First-principles data

[r2SCANh] LiSbO3 [R-3c]: theoretical E_g = 3.72 eV
[r2SCAN+rVV10] Mo2SSe3 [P1, triclinic]: theoretical E_g = 0.00 eV
[SCAN] SO2 [P21], at 0.5 GPa: theoretical E_g = 2.94 eV
[LDA] Pd3PtMg2 [Cmmm, orthorhombic], (001) plane strained biaxially by +0.75%: theoretical E_g = 0.00 eV
[HSE] CSi5 [P2/c, monoclinic]: theoretical E_g = 0.34 eV
[SG4] BaH4O2Br2 [C2/m], on the lattice of SrH4O2Br2: theoretical E_g = 5.22 eV
[GGA-PBEsol] Cu2PdCo2 [C2/m, monoclinic]: theoretical E_g = 0.00 eV
[GGA-PBEsol] MgAl2O4 [Cmcm]: theoretical E_g = 5.05 eV
[PBEsol+DMFT] NbTa2B4 [Immm, orthorhombic]: theoretical E_g = 0.00 eV
[WC] Pt4Al5Ge [Cmmm], on the lattice of Ru4Al5Ge: theoretical E_g = 0.00 eV
[OFR2] Ir2PtCoSi5 [P3m1, trigonal]: theoretical E_g = 0.00 eV
[r²SCAN] ZnV3 [Pm-3m, cubic], lattice parameters set to V3Ag values: theoretical E_g = 0.00 eV
[GW (G₀W₀@r2SCAN)] ZnAl4As4S [R3m], -2.4% biaxial strain in the (0001) plane: theoretical E_g = 1.98 eV
[HSE06@PBE] AuYO2 [P63/mmc, hexagonal]: theoretical E_g = 3.41 eV
[HSE12s] Os4O5 [Cmcm, orthorhombic]: theoretical E_g = 0.00 eV
[HSE12] Rb2AsSiH [P21/m, monoclinic]: theoretical E_g = 1.34 eV